{"compound": "Mo4InGaC2", "space_group": "P-6m2", "method": "DFT-r2SCAN", "elastic stiffness C11 [GPa]": 300, "elastic stiffness C12 [GPa]": 103, "elastic stiffness C13 [GPa]": 161, "elastic stiffness C33 [GPa]": 302, "elastic stiffness C44 [GPa]": 108}
{"compound": "Pt₂Ti₃Si₃", "space_group": "Cmcm, #63", "method": "DFT-r2SCAN", "color coordinate L*": 76, "color coordinate a*": 2, "b* value": 2, "C* value in CIELAB color space": 3}
{"compound": "C₂₄H₂₃BrO₃", "space_group": "P1, #1", "method": "r2SCAN+rVV10", "⟨V_Bader⟩(C) [Å3]": 9.8, "⟨V_Bader⟩(H) [Å3]": 6.7, "⟨V_Bader⟩(O) [Å3]": 15.0, "⟨V_Bader⟩(Br) [Å3]": 38.1}
{"compound": "SrEu₂P₂O₈", "space_group": "R3̄m, #166", "method": "DFT-r2SCAN", "magnetic polarization J [T]": 0.99}
{"compound": "Ti₃FeTe₆", "space_group": "R3̄, #148", "method": "DFT-r2SCAN", "net spin moment [μ_B/atom]": 0.20}
{"compound": "Ni₃Ti₂Mg", "space_group": "P4/mmm, #123", "method": "DFT-r2SCAN", "volume-normalised absorption cross-section of a small spherical particle in water over 400–700 nm [μm²/μm³]": 12, "volume-normalised absorption cross-section of a small spherical particle in water over 700–1350 nm [μm²/μm³]": 8.1}
{"compound": "C₁₀H₁₈N₂O₅", "space_group": "P2₁, #4", "method": "r2SCAN+rVV10", "theoretical min. direct gap [eV]": 5.33}
{"compound": "Ba2Rh2Ir3B4", "space_group": "Fmmm", "method": "DFT-r2SCAN", "average imaginary part of the interband relative permittivity (800–2500 nm)": 20}
{"compound": "K2BaHgCl6", "space_group": "R3", "method": "r2SCAN+rVV10", "me* [m₀]": 1.20}
{"compound": "C12H16K2MgN12O16", "space_group": "C2/m", "method": "r2SCAN+rVV10", "V/N [A^3/atom]": 9.5}
{"compound": "C₇H₈N₂O₃S", "space_group": "P1̄, #2", "method": "r2SCAN+rVV10", "effective mass of electrons at an angle of 3° to the crystallographic a axis [m₀]": 3.2, "me* at 4° from c [m₀]": 26, "effective electron mass at 2° to the b* axis [m₀]": 37}
{"compound": "Sc3MgZn", "space_group": "Cmcm", "method": "DFT-r2SCAN", "V/N [A^3/atom]": 21.6}
{"compound": "Ir3ZnB2", "space_group": "Pmma", "method": "DFT-r2SCAN", "avg. Bader charge (Ir) [e]": -0.36, "avg. Bader charge (Zn) [e]": 0.57, "avg. Bader charge (B) [e]": 0.25}
{"compound": "UCl₃·6H₂O", "space_group": "P2/c, #13", "method": "r2SCAN+rVV10 shifted to the HSE06 gap", "photon energy at which the direct absorption coefficient reaches 1 μm⁻¹ [eV]": 3.01, "theoretical absorption onset energy minus bandgap [eV]": 0.20, "photon energy at which the direct absorption coefficient reaches 10 μm⁻¹ [eV]": 3.82, "direct absorption coefficient at 589 nm [per μm]": 0.00, "photovoltaic efficiency limit of a 0.5 μm film from direct optical transitions [%]": 2.8}
{"compound": "NiAg₃Br₂F₆", "space_group": "C2/m, #12", "method": "r2SCAN+U", "NN Ni–F separation [Å]": 1.78, "NN Ag–F separation [Å]": 2.18, "NN Ag–Br separation [Å]": 2.56}
{"compound": "CsBC₄N₄", "space_group": "I4₁/a, #88", "method": "DFT-r2SCAN", "electron density-of-states effective mass [m₀]": 16, "Nc at room temperature [per cm³]": 1.7e+21, "splitting between the lowest and second-lowest conduction bands [eV]": 0.00, "mh* [m₀]": 14, "hole density-of-states effective mass [m₀]": 14, "effective DOS Nv (T = 300 K) [per cm³]": 1.3e+21}